Computed values

PET-MAD-S 1.6 (machine-learned potential) run on Sc2InY2N5 (scandium indium yttrium nitride) (Immm), (010) facet, 9.3 Å film finished: γ_surf = 1.1 J/m^2
LDA run on Al5PAs4 (I-4), (100) surface, 17.8 Å film (remark: doubtful: it includes the strain energy of another functional's geometry) finished: γ_surf = 1.5 J/m^2
GGA-PBEsol run on LaY2LuO6 (P3m1), (11-20) surface, 3.7 Å film finished: γ_surf = 1.1 J/m^2
r²SCAN+SOC run on YAl2Si2 (yttrium aluminum silicide) (P-3m1), (11-20) facet, 4.2 Å film (remark: doubtful: it includes the strain energy of another functional's geometry) finished: γ_surf = 1.1 J/m^2